DFT results

| crystal | space group | theory | result |
|---|---|---|---|
| rhombohedral PbZnH6F12 | No. 148 | r2SCAN+rVV10 | density ρ 3.56 g/cm³; energy relative to the most stable decomposition products 41 meV atom⁻¹; crystal binding energy relative to isolated atoms 3.34 eV/atom |
| cubic YCu6O8 | No. 225 | DFT-r2SCAN | density ρ 5.06 g/cm³; energy relative to the most stable decomposition products 57 meV atom⁻¹; crystal binding energy relative to isolated atoms 4.59 eV/atom; total density of states (TDOS) at E_F 0.09 per eV per atom |
| rhombohedral Zr9Sn4N6 | No. 166 | DFT-r2SCAN | density ρ 7.57 g/cm³; energy relative to the most stable decomposition products 72 meV atom⁻¹; crystal binding energy relative to isolated atoms 6.25 eV/atom; total density of states (TDOS) at E_F 0.28 per eV per atom |
| triclinic Be13Al2Si13P28 | No. 1 | LAK | density ρ 2.42 g/cm³; energy relative to the most stable decomposition products 25 meV atom⁻¹ |
| Ge20Si3 | Pm-3n | DFT-r2SCAN | density ρ 4.39 g/cm³; energy relative to the most stable decomposition products 64 meV atom⁻¹; crystal binding energy relative to isolated atoms 3.92 eV/atom |
| monoclinic Be2Al6O11 | No. 15 | DFT-r2SCAN | density ρ 3.77 g/cm³; crystal binding energy relative to isolated atoms 6.34 eV/atom |
| Mg2GeSiN4 | Pmn21 | DFT-r2SCAN | density ρ 3.83 g/cm³; energy relative to the most stable decomposition products 55 meV atom⁻¹; crystal binding energy relative to isolated atoms 4.89 eV/atom |
| tetragonal Ba2Sc8Ni7Sb8S2 | No. 115 | DFT-r2SCAN | density ρ 6.05 g/cm³; energy relative to the most stable decomposition products 34 meV atom⁻¹; crystal binding energy relative to isolated atoms 4.70 eV/atom; total density of states (TDOS) at E_F 0.07 per eV per atom |
| TaMoO5 | C2/c | r2SCAN+U | density ρ 6.98 g/cm³; energy relative to the most stable decomposition products 58 meV atom⁻¹ |
| Bi11CmGe12Te36 | P321 | r2SCAN+rVV10 | density ρ 6.49 g/cm³; energy relative to the most stable decomposition products 5 meV atom⁻¹; crystal binding energy relative to isolated atoms 3.09 eV/atom; total density of states (TDOS) at E_F 0.00 per eV per atom |
| Fe4CoCuAs4 | I-4 | DFT-r2SCAN | density ρ 7.21 g/cm³; energy relative to the most stable decomposition products 119 meV atom⁻¹; crystal binding energy relative to isolated atoms 3.90 eV/atom; total density of states (TDOS) at E_F 0.30 per eV per atom |
| orthorhombic Na2ThIn2Pb3 | No. 44 | r2SCAN+rVV10 | density ρ 8.57 g/cm³; crystal binding energy relative to isolated atoms 3.18 eV/atom; total density of states (TDOS) at E_F 0.505 per eV per atom |